When the (001) Ag2MgGeTe4 surface (I-42m) (terminated by a half-occupied layer of Ag over 2 Te, from the bulk band edges) is calculated with HSE06, the ionisation energy is 5.09 eV.
When the (011) nickelous oxalate surface (P21/c) (terminated by O over O and C, from the bulk band edges) is calculated with HSE06, the ionisation energy is 9.06 eV.
When the (110) AgHg2AlTe4 surface (I-42m) (terminated by AgAlTe2 over Te, from the bulk band edges) is calculated with HSE06, the ionisation energy is 5.47 eV.
We ran r2SCAN+rVV10 on the (110) stannous metaphosphate surface (P21/c) (terminated by O over O, P, 3 O, PO, SnO, PO and P, from the bulk band edges) and found that its ionisation energy is 7.63 eV.
When the (11-1) potassium neodymium double tungstate surface (C2/m) (terminated by O over O, from the bulk band edges) is calculated with HSE06 (remark: 4f levels left out), the ionisation energy is 8.21 eV.
We ran r2SCAN+U on the (100) MgMo2O4 surface (Fd-3m) (terminated by a half-occupied layer of Mo2O4 over Mg, from the bulk band edges) and found that its ionisation energy is 5.77 eV.
When the (10-11) surface of ilmenite-type MnGeO3 (R-3) (ending in O over Ge, from the bulk band edges) is calculated with r2SCAN+U, the ionisation energy is 6.98 eV.
We ran r2SCAN on the (110) surface of RbCuO2 (Cmcm) (ending in Rb over 2 O, from the bulk band edges) and found that its ionisation energy is 3.60 eV.
When the (110) Ba3VO5 surface (I4/mcm) (terminated by Ba over Ba2O2, from the bulk band edges) is calculated with HSE06, the ionisation energy is 4.72 eV.
We ran HSE06 on the (001) Pr6RuBr10 surface (P-1) (terminated by Br over Br, Br and Pr, from the bulk band edges) (remark: 4f levels left out) and found that its ionisation energy is 4.17 eV.
When the (10-2) BiAsTe3 surface (P21/m) (terminated by Te over BiTe, As and Te, from the bulk band edges) is calculated with HSE06, the ionisation energy is 5.35 eV.
When the (110) SrAlNbO5 surface (C2/c) (terminated by Sr over O, from the bulk band edges) is calculated with r2SCAN, the ionisation energy is 4.33 eV.
We ran r2SCAN on the (111) C-type lutetium disilicate surface (terminated by O over LuO, from the bulk band edges) and found that its ionisation energy is 6.75 eV.
When the (10-14) ilmenite-type zinc tin trioxide surface (R-3) (terminated by O over 2 O, from the bulk band edges) is calculated with r2SCAN, the ionisation energy is 7.78 eV.
We ran HSE06 on the (100) BaAl4Sb2O12 surface (I4/m) (terminated by 3 O over Al4Sb2O6, from the bulk band edges) and found that its ionisation energy is 8.80 eV.
When the (103) stannite Cu2BeSnS4 surface (terminated by a half-occupied layer of Cu over S, from the bulk band edges) is calculated with HSE06, the ionisation energy is 5.76 eV.